Simulation summary

formula, symmetry, system, theory, result
rutile PdO2, -, -, PW91, DOS within ~0.2 eV of E_F 0.871 states/eV per atom
CuInTe2, I-42d, +0.75% biaxial strain in the (110) plane, PET-MAD-S 1.6 (machine-learned potential), energy relative to the unstrained structure 1.014 meV per atom; mean in-plane stress σ_∥ (positive = tensile) 0.666 GPa
Ti2Ni2AlP, #160, -, PET-OMat-S+D3(BJ) (machine-learned potential), formation energy -0.68 eV atom⁻¹
SiO2, I41/amd, -, PET-OMAD-S (machine-learned potential), structural energy difference relative to the C2/c form 124.5 meV per atom
CrMoO6, -, "two-dimensional crystal, +0.5% equibiaxial in-plane strain", r²SCAN, calculated lowest direct band-gap energy E_dir 1.570 eV
Ni2TiO5, C2/c, -, PBE+U, maximum site-projected spin moment 1.470 μB
Zr3Si3N8, #6, -, GGA-PBEsol, density 4.191 g cm⁻³; mean distance to the closest neighbouring atom 1.825 Å; a 7.906 Å; b-axis length 3.154 Å; cell parameter along the c axis 8.329 Å; conventional unit-cell parameter β 116.3 deg
SrCdP, #187, -, GGA-PBE, formation energy -0.56 eV atom⁻¹